Simulation summary

compound	space group	case	theory	result	experiment
Sc₃GaC	Pm-3m	V_Ga (q = 0), 35-site supercell, all Δμ = 0 relative to the elemental phases	DFT (PBE)	defect formation energy 3.66 eV	-
GeSi₃(100) surface	P2/m	19.2 Å layer with hydrogen surface passivation	HSE06@PBE	ionization energy 4.95 eV	-
CoCu₂(110) surface	C2/m	7.1 Å slab	DFT (PBEsol)	surface energy 2.29 J/m2	-
body-centered cubic strontium	-	-	revPBE	density of states within about 0.4 eV of the Fermi level 1.081 states/eV per atom; shear modulus (Hill average) 11.77 GPa; Young's modulus (Hill average) 29.08 GPa; elastic constant C11 26.34 GPa; elastic constant C12 14.31 GPa; elastic constant C44 18.39 GPa	Sr (α (A1), Fm-3m): shear modulus = 6.03 GPa (298 K), Young's modulus = 15.7 GPa (298 K)
Ta₃Cu(111) surface	Pm-3m	9.3 Å slab	DFT (PBEsol)	calculated band gap 0.00 eV	-
CdHg₃Te₄	P-43m	-	RPBE	volume 38.4 Å³/atom	-
Y₂AlSi₂(100) surface	Immm	10.2 Å slab	DFT (PBE)	calculated band gap 0.00 eV	-
Sn₂PtS₆	P-3m1	N_S (site 1 of 3), 1 out of 24	PBE+D3(BJ)	substitution energy 3.40 eV	-